DFT results

r²SCAN + T-matrix and Boltzmann transport predicts that cobalt replacing aluminum in wurtzite AlN (space group P63mc, hexagonal) (q = +1, S = 5/2, n_def = 1×10²⁰ cm⁻³, without phonon–carrier scattering, orientational average) (remark: this method missed its lab check on dopants that give free carriers; the defect's scattering is probably a little low; leaves out scattering by the defect's spin or reorientation) has a lattice thermal conductivity κL at 300 K including only the force-constant perturbation of the defect of 282 W/(m·K). HSE06 (partly with r²SCAN force constants) + T-matrix and Boltzmann transport predicts that interstitial Co in zinc-blende BP (space group F-43m) (charge +1, 2 unpaired electrons, no free-carrier scattering, 1e20 defects/cm³) (remark: the same calculation in r2SCAN missed its lab check on dopants that give free carriers; leaves out scattering by the defect's spin or reorientation; from a small supercell, whose images affect the defect strongly) has a LTC at 300 K with the defect modelled as massless and altering only the interatomic force constants of 359 W/(m·K). r²SCAN + T-matrix and Boltzmann transport predicts that hydrogen replacing antimony in GaSb-I (neutral, H relaxed off-center, resembling a vacancy-interstitial pair) (remark: this method missed its lab check; rough, as it's largely extrapolated to long waves; rough, as an atom is too loosely held to be harmonic) has a lattice thermal conductivity (LTC) with 1 × 10^21 defects/cm^3 at T = 300 K of 2.60 W/(m·K). r²SCAN + T-matrix and Boltzmann transport gives a silicon interstitial in AlSb (space group F-43m, cubic) (1×10²⁰ cm⁻³ of defects in the +2 charge state, neglecting phonon-carrier scattering) (remark: this method missed its lab check on dopants that give free carriers; the defect's scattering is probably a little low) a LTC at 300 K with the defect modelled as massless and altering only the interatomic force constants of 28.2 W/(m·K). PBEsol (partly with r²SCAN force constants) + T-matrix and Boltzmann transport gives interstitial Si in beta-Ga2O3 (space group C2/m) (charge +4, no free-carrier scattering, 1e20 defects/cm³, axes b < c < a) (remark: the same calculation in r2SCAN missed its lab check on dopants that give free carriers; the defect's scattering is probably a little low; rough, as a distortion around the defect is nearly unstable) a κph (∥ a, 300 K) of 6.75 W/(m·K), a lattice thermal conductivity along the b axis at 300 K of 10.1 W/(m·K) and a lattice thermal conductivity perpendicular to the ab plane at 300 K of 8.89 W/(m·K). HSE06 (partly with r²SCAN force constants) + T-matrix and Boltzmann transport gives a nickel interstitial in monoclinic O2Zr (space group P21/c, monoclinic) (direction-averaged, defect charge +2, carrier-phonon scattering not included) (remark: the same calculation in r2SCAN missed its lab check on dopants that give free carriers; the defect's scattering is probably a little low; the host's anharmonic force constants fit less well than usual) a κph (T = 300 K, n_def = 1 × 10¹⁷ cm⁻³) of 10.6 W/(m·K), a phononic thermal conductivity at 300 K with 1 × 10¹⁸ defects per cubic centimeter of 10.6 W/(m·K), a lattice thermal conductivity κl (300 K, 1e19 defects/cm³) of 10.5 W/(m·K), a lattice contribution to the thermal conductivity at 300 K with 1 × 10²⁰ defects per cm³ of 9.39 W/(m·K) and a lattice thermal conductivity (LTC) with 1 × 10^21 defects/cm^3 at T = 300 K of 5.80 W/(m·K). HSE06 (partly with r²SCAN force constants) + T-matrix and Boltzmann transport gives tungsten replacing carbon in 4H-CSi (space group P63mc, hexagonal) (4H, W_C(h), off-center and interstitial-plus-vacancy-like, charge +3, 1 unpaired electron, [W_C] = 1e20 cm⁻³, free-carrier scattering not included, direction-averaged value) (remark: the same calculation in r2SCAN missed its lab check on dopants that give free carriers; the defect's scattering is probably a little low; leaves out scattering by the defect's spin or reorientation; from a small supercell, whose images affect the defect strongly) a lattice thermal conductivity κL at 300 K for a boundary mean free path of 20 nm of 19.8 W/(m·K), a lattice thermal conductivity κL at 300 K for a boundary mean free path of 100 nm of 33.0 W/(m·K) and a lattice thermal conductivity κL at 300 K for a boundary mean free path of 1000 nm of 44.0 W/(m·K). HSE06 (partly with r²SCAN force constants) + T-matrix and Boltzmann transport gives substitutional cobalt in diamond-cubic Ge (space group Fd-3m, cubic) (uncharged, spin moment 1 μB per defect, 1e20 defects per cm³) (remark: the same calculation in r2SCAN missed its lab check; leaves out scattering by the defect's spin or reorientation; from a small supercell, whose images affect the defect strongly) a lattice thermal conductivity κL at 300 K for a boundary mean free path of 20 nm of 6.66 W/(m·K), a lattice thermal conductivity κL at 300 K for a boundary mean free path of 100 nm of 12.2 W/(m·K) and a lattice thermal conductivity κL at 300 K for a boundary mean free path of 1000 nm of 19.3 W/(m·K). r²SCAN + T-matrix and Boltzmann transport gives hafnium replacing magnesium in rock-salt MgO (charge state +1, 1 unpaired electron, free-carrier scattering neglected, defect concentration 1 × 10²⁰ cm⁻³) (remark: this method missed its lab check on dopants that give free carriers; the defect's scattering is probably a little low; leaves out scattering by the defect's spin or reorientation) a lattice thermal conductivity κL at 300 K including only the force-constant perturbation of the defect of 39.6 W/(m·K). HSE06 (partly with r²SCAN force constants) + T-matrix and Boltzmann transport gives a phosphorus interstitial in monoclinic HfO2 (direction-averaged, q = +3, n_def = 1e20 cm⁻³, carrier-phonon scattering not included) (remark: the same calculation in r2SCAN missed its lab check on dopants that give free carriers; the defect's scattering is probably a little low; the host's anharmonic force constants fit less well than usual) a LTC at 300 K with the defect modelled as massless and altering only the interatomic force constants of 9.66 W/(m·K). PBEsol (partly with r²SCAN force constants) + T-matrix and Boltzmann transport gives gold replacing indium in zinc-blende AsIn (neutral charge state, spin moment 2 μB, defect density 1×10²⁰ cm⁻³) (remark: the same calculation in r2SCAN missed its lab check; leaves out scattering by the defect's spin or reorientation; from a small supercell, whose images affect the defect strongly; the host's gap nearly or wholly closes in this functional) a lattice thermal conductivity κL at 300 K for a boundary mean free path of 20 nm of 2.27 W/(m·K), a lattice thermal conductivity κL at 300 K for a boundary mean free path of 100 nm of 3.90 W/(m·K) and a lattice thermal conductivity κL at 300 K for a boundary mean free path of 1000 nm of 6.24 W/(m·K). HSE06 (partly with r²SCAN force constants) + T-matrix and Boltzmann transport predicts that interstitial Pd in diamond cubic Si (space group Fd-3m) (neutral) (remark: the same calculation in r2SCAN missed its lab check; rough, as an atom is too loosely held to be harmonic) has a κph (T = 300 K, n_def = 1 × 10¹⁷ cm⁻³) of 172 W/(m·K), a phononic thermal conductivity at 300 K with 1 × 10¹⁸ defects per cubic centimeter of 164 W/(m·K), a lattice thermal conductivity κl (300 K, 1e19 defects/cm³) of 133 W/(m·K), a lattice contribution to the thermal conductivity at 300 K with 1 × 10²⁰ defects per cm³ of 64.9 W/(m·K) and a lattice thermal conductivity (LTC) with 1 × 10^21 defects/cm^3 at T = 300 K of 16.5 W/(m·K). r²SCAN + T-matrix and Boltzmann transport gives Ce on Ga's site in ZnInGaO4 (space group R3m) (ordered model, charge +1, no free-carrier scattering, 1e20 defects/cm³, averaged over directions) (remark: this method missed its lab check on dopants that give free carriers; the real, disordered material conducts heat much less well) a lattice thermal conductivity at 300 K with defect scattering from the mass difference only of 22.4 W/(m·K). r²SCAN + T-matrix and Boltzmann transport gives La on In's site in wurtzite InN (space group P63mc) (neutral, averaged over directions) (remark: this method missed its lab check) a κph (T = 300 K, n_def = 1 × 10¹⁷ cm⁻³) of 118 W/(m·K), a phononic thermal conductivity at 300 K with 1 × 10¹⁸ defects per cubic centimeter of 116 W/(m·K), a lattice thermal conductivity κl (300 K, 1e19 defects/cm³) of 105 W/(m·K), a lattice contribution to the thermal conductivity at 300 K with 1 × 10²⁰ defects per cm³ of 67.5 W/(m·K) and a lattice thermal conductivity (LTC) with 1 × 10^21 defects/cm^3 at T = 300 K of 23.8 W/(m·K). r²SCAN + T-matrix and Boltzmann transport gives yttrium replacing indium in c-In2O3 (In site with C2 symmetry, charge state +2, free-carrier scattering neglected, defect concentration 1 × 10²⁰ cm⁻³) (remark: this method missed its lab check on dopants that give free carriers; the defect's scattering is probably a little low) a lattice thermal conductivity κL at 300 K for a boundary mean free path of 20 nm of 3.35 W/(m·K), a lattice thermal conductivity κL at 300 K for a boundary mean free path of 100 nm of 5.34 W/(m·K) and a lattice thermal conductivity κL at 300 K for a boundary mean free path of 1000 nm of 8.79 W/(m·K). PBEsol (partly with r²SCAN force constants) + T-matrix and Boltzmann transport predicts that bismuth replacing aluminum in sapphire (Al2O3) (direction-averaged, q = +2, n_def = 1e20 cm⁻³, carrier-phonon scattering not included) (remark: the same calculation in r2SCAN missed its lab check on dopants that give free carriers; may not be converged in the phonon mesh) has a lattice thermal conductivity at 300 K with defect scattering from the mass difference only of 25.5 W/(m·K). r²SCAN + T-matrix and Boltzmann transport gives a platinum interstitial in zinc-blende GeSi (ordered host, defect in charge state 0) (remark: this method missed its lab check; may not be converged in the phonon mesh; rough, as it's largely extrapolated to long waves; the real, disordered material conducts heat much less well; rough, as an atom is too loosely held to be harmonic) a lattice thermal conductivity (LTC) with 1 × 10^21 defects/cm^3 at T = 300 K of 8.81 W/(m·K). r²SCAN + T-matrix and Boltzmann transport gives arsenic replacing indium in zinc-blende InP (space group F-43m, cubic) (charge state +1, 1 unpaired electron, free-carrier scattering neglected, defect concentration 1 × 10²⁰ cm⁻³) (remark: this method missed its lab check on dopants that give free carriers; the defect's scattering is probably a little low; leaves out scattering by the defect's spin or reorientation) a lattice thermal conductivity κL at 300 K including only the force-constant perturbation of the defect of 21.0 W/(m·K). r²SCAN + T-matrix and Boltzmann transport predicts that chlorine replacing nitrogen in BN (space group F-43m, cubic) (neutral point defects, number density 1·10²⁰ cm⁻³) (remark: this method missed its lab check) has a lattice thermal conductivity at 300 K with defect scattering from the mass difference only of 490 W/(m·K) and a lattice thermal conductivity κL at 300 K including only the force-constant perturbation of the defect of 426 W/(m·K). HSE06 (partly with r²SCAN force constants) + T-matrix and Boltzmann transport predicts that yttrium replacing boron in cubic AsB (charge state +2, off-center Y, free-carrier scattering neglected) (remark: the same calculation in r2SCAN missed its lab check on dopants that give free carriers; rough, as it's largely extrapolated to long waves; rough, as its electronic state depends on the k-points; the force constants are rough) has a lattice thermal conductivity (LTC) with 1 × 10^21 defects/cm^3 at T = 300 K of 23.9 W/(m·K). HSE06 (partly with r²SCAN force constants) + T-matrix and Boltzmann transport predicts that hafnium replacing gallium in zinc-blende AsGa (space group F-43m, cubic) (uncharged, spin moment 1 μB per defect, 1e20 defects per cm³) (remark: the same calculation in r2SCAN missed its lab check; leaves out scattering by the defect's spin or reorientation; from a small supercell, whose images affect the defect strongly; the force constants are rough) has a lattice thermal conductivity κL at 300 K for a boundary mean free path of 20 nm of 5.61 W/(m·K), a lattice thermal conductivity κL at 300 K for a boundary mean free path of 100 nm of 10.3 W/(m·K) and a lattice thermal conductivity κL at 300 K for a boundary mean free path of 1000 nm of 16.0 W/(m·K). HSE06 (partly with r²SCAN force constants) + T-matrix and Boltzmann transport predicts that gallium replacing silicon in beta-N4Si3 (space group P63/m, hexagonal) (uncharged, spin moment 1 μB per defect, 1e20 defects per cm³) (remark: the same calculation in r2SCAN missed its lab check; leaves out scattering by the defect's spin or reorientation; may not be converged in the phonon mesh; this method makes the pure crystal's conductivity far too high) has a κ_lat perpendicular to c at 300 K of 64.5 W/(m·K) and a lattice contribution to the thermal conductivity in the c direction at 300 K of 112 W/(m·K). r²SCAN + T-matrix and Boltzmann transport gives interstitial P in wurtzite GaN (space group P63mc) (neutral, 1 unpaired electron, averaged over directions) (remark: this method missed its lab check; leaves out scattering by the defect's spin or reorientation) a κph (T = 300 K, n_def = 1 × 10¹⁷ cm⁻³) of 240 W/(m·K), a phononic thermal conductivity at 300 K with 1 × 10¹⁸ defects per cubic centimeter of 234 W/(m·K), a lattice thermal conductivity κl (300 K, 1e19 defects/cm³) of 195 W/(m·K), a lattice contribution to the thermal conductivity at 300 K with 1 × 10²⁰ defects per cm³ of 98.9 W/(m·K) and a lattice thermal conductivity (LTC) with 1 × 10^21 defects/cm^3 at T = 300 K of 33.8 W/(m·K). PBEsol (partly with r²SCAN force constants) + T-matrix and Boltzmann transport predicts that lanthanum replacing beryllium in wurtzite BeO (direction-averaged, defect charge +1, carrier-phonon scattering not included) (remark: the same calculation in r2SCAN missed its lab check on dopants that give free carriers; the defect's scattering is probably a little low) has a κph (T = 300 K, n_def = 1 × 10¹⁷ cm⁻³) of 369 W/(m·K), a phononic thermal conductivity at 300 K with 1 × 10¹⁸ defects per cubic centimeter of 354 W/(m·K), a lattice thermal conductivity κl (300 K, 1e19 defects/cm³) of 287 W/(m·K), a lattice contribution to the thermal conductivity at 300 K with 1 × 10²⁰ defects per cm³ of 120 W/(m·K) and a lattice thermal conductivity (LTC) with 1 × 10^21 defects/cm^3 at T = 300 K of 24.4 W/(m·K). r²SCAN + T-matrix and Boltzmann transport gives interstitial Fe in zinc-blende ZnSe (space group F-43m) (charge +1, 3 unpaired electrons, no free-carrier scattering) (remark: this method missed its lab check on dopants that give free carriers; the defect's scattering is probably a little low; leaves out scattering by the defect's spin or reorientation) a κph (T = 300 K, n_def = 1 × 10¹⁷ cm⁻³) of 18.2 W/(m·K), a phononic thermal conductivity at 300 K with 1 × 10¹⁸ defects per cubic centimeter of 18.1 W/(m·K), a lattice thermal conductivity κl (300 K, 1e19 defects/cm³) of 17.3 W/(m·K), a lattice contribution to the thermal conductivity at 300 K with 1 × 10²⁰ defects per cm³ of 13.4 W/(m·K) and a lattice thermal conductivity (LTC) with 1 × 10^21 defects/cm^3 at T = 300 K of 6.54 W/(m·K). PBEsol (partly with r²SCAN force constants) + T-matrix and Boltzmann transport predicts that a phosphorus interstitial in zinc-blende AlAs (1×10²⁰ cm⁻³ of defects in the -1 charge state, neglecting phonon-carrier scattering) (remark: the same calculation in r2SCAN missed its lab check on dopants that give free carriers; the defect's scattering is probably a little low; from a small supercell, whose images affect the defect strongly) has a lattice thermal conductivity κL at 300 K for a boundary mean free path of 20 nm of 5.51 W/(m·K), a lattice thermal conductivity κL at 300 K for a boundary mean free path of 100 nm of 10.2 W/(m·K) and a lattice thermal conductivity κL at 300 K for a boundary mean free path of 1000 nm of 16.4 W/(m·K). r²SCAN + T-matrix and Boltzmann transport gives Cr on C's site in C (space group Fd-3m) (charge +1, 1 unpaired electron, no free-carrier scattering) (remark: this method missed its lab check on dopants that give free carriers; leaves out scattering by the defect's spin or reorientation; rough, as it's largely extrapolated to long waves; rough, as its electronic state depends on the k-points; sensitive to a small gap between the defect's levels) a lattice thermal conductivity (LTC) with 1 × 10^21 defects/cm^3 at T = 300 K of 135 W/(m·K). r²SCAN + T-matrix and Boltzmann transport predicts that Ta on Al's site in zinc-blende AlP (space group F-43m) (charge +2, no free-carrier scattering, 1e20 defects/cm³) (remark: this method missed its lab check on dopants that give free carriers) has a lattice thermal conductivity at 300 K with defect scattering from the mass difference only of 40.4 W/(m·K).